DFT results

r2SCAN run on CaSnO3 [R3c] finished: net spin moment = 0.00 μB/atom
r2SCAN run on La2Y2OsI4 [C2/c] finished: net spin moment = 0.00 μB/atom
r2SCAN run on orthorhombic NiSbZr [No. 62] finished: net spin moment = 0.00 μB/atom
r2SCAN run on cubic Os2Zr [No. 227] finished: net spin moment = 0.00 μB/atom
r2SCAN run on KPd2P2 [P4/mmm] finished: net spin moment = 0.00 μB/atom
r2SCAN run on triclinic BGeLiO6Ti [No. 1] finished: net spin moment = 0.00 μB/atom
vdW-DF3-opt2 run on rhombohedral Br3GaMg [No. 148] finished: net spin moment = 0.00 μB/atom
r2SCAN+rVV10 run on tetragonal NiTe4Y [No. 129] finished: net spin moment = 0.00 μB/atom
r2SCAN run on NbNiTl [F-43m] finished: net spin moment = 0.00 μB/atom
HSE06 run on tetragonal AlNa5S4 [No. 111] finished: net spin moment = 0.00 μB/atom
r2SCAN run on hexagonal C2GeNbTi2 [No. 194] finished: net spin moment = 0.00 μB/atom
r2SCAN run on monoclinic GeOsS [No. 10] finished: net spin moment = 0.00 μB/atom
r2SCAN run on tetragonal Cd4La2O2Rh3 [No. 139] finished: net spin moment = 0.00 μB/atom
r2SCAN run on Y3CuGeO7 [P63] finished: net spin moment = 0.00 μB/atom
r2SCAN run on tetragonal AlCaO4Sm [No. 107] (remark: 4f moments left out) finished: net spin moment = 0.00 μB/atom
r2SCAN+rVV10 run on PdCdAs [F-43m] finished: net spin moment = 0.00 μB/atom
r2SCAN run on orthorhombic FeO3Sr2 [No. 71] finished: net spin moment = 0.00 μB/atom
r2SCAN+rVV10 run on orthorhombic SSnSr3 [No. 62] finished: net spin moment = 0.00 μB/atom
PBE run on Fe3Rh2Ga [P-3m1] finished: net spin moment = 1.54 μB/atom
r2SCAN+rVV10 run on rhombohedral CaS3SnTl2 [No. 160] finished: net spin moment = 0.00 μB/atom
r2SCAN+D4 run on hexagonal ClNbSe [No. 186] finished: net spin moment = 0.00 μB/atom
r2SCAN run on Zr4RuOs3 [I4/mmm] finished: net spin moment = 0.00 μB/atom
r2SCAN+rVV10 run on ZrP2S6 [P42/m] finished: net spin moment = 0.00 μB/atom
r2SCAN+rVV10 run on Na2LiAlF6 [I41/acd] finished: net spin moment = 0.00 μB/atom
r2SCAN run on NaMgPd2 [P4/mmm] finished: net spin moment = 0.00 μB/atom
rev-vdW-DF2 run on orthorhombic CaH4I2Si2 [No. 42] finished: net spin moment = 0.00 μB/atom
r2SCAN+rVV10 run on hexagonal NaP2Re [No. 194] finished: net spin moment = 0.00 μB/atom
HSE06+D3 run on orthorhombic AsO3Sb [No. 61] finished: net spin moment = 0.00 μB/atom
PBEsol run on Pd2BiSb [P-6m2] finished: net spin moment = 0.00 μB/atom
r2SCAN run on Ba2CuSe [P3m1] finished: net spin moment = 0.00 μB/atom
r2SCAN run on Ca2BeAs2 [Ibam] finished: net spin moment = 0.00 μB/atom
r2SCAN+rVV10 run on orthorhombic Br2Pd2PtSe2 [No. 71] finished: net spin moment = 0.00 μB/atom